First-principles data

* TiMo7 (P4/mmm): SevenNet-l3i5 (machine-learned potential) E_form -0.09 eV per atom
* BaHSI (P6_3mc): MS0 E_form -1.51 eV per atom
* TaIrCu (Cmcm): OFR2 E_form -0.42 eV per atom
* MgCdSe2 (Pc): PET-OMat-S+D3(BJ) (machine-learned potential) E_form -0.84 eV per atom
* La2AuCu (Pm): AM05 (remark: doubtful: it includes the strain energy of another functional's geometry) E_form -0.38 eV per atom
* chalcopyrite copper gallium sulfide: PBEsol E_form -0.62 eV per atom
* Ti2AlCu (P4/mmm): N12 E_form -0.21 eV per atom
* Sr3CaO4 (Cmmm): r2SCAN+D3(BJ)-ATM E_form -3.07 eV per atom
* CoFeO3 (R3c): HSE06 E_form -1.50 eV per atom
* SrMg2Ag4 (I4/mmm): LDA E_form -0.26 eV per atom
* SrZn4S5 (C2/m): PBEsol E_form -0.84 eV per atom
* NbW (Cmmm): AM05 E_form -0.03 eV per atom
* InGa5P3Sb3 (P3m1): LDA E_form -0.16 eV per atom
* Ba3NiO4 (I4/mmm): r2SCAN+rVV10 E_form -2.38 eV per atom
* AlRhPdZn (F-43m): PBEsol E_form -0.77 eV per atom
* MgCuAgHfTe4 (I-4): r2SCAN+D3(BJ) E_form -0.50 eV per atom